Calculated properties

Formula, Case, Functional, "d_mean(Ca), bond length [angstrom]"
wurtzite Al0.67Sc0.33N with Ca on 8.33% of the cation sites and Hf on 8.33% of the cation sites, "stress-free, one quasi-random Al24Sc16Hf4Ca4N48 cell", r²SCAN+rVV10, 2.284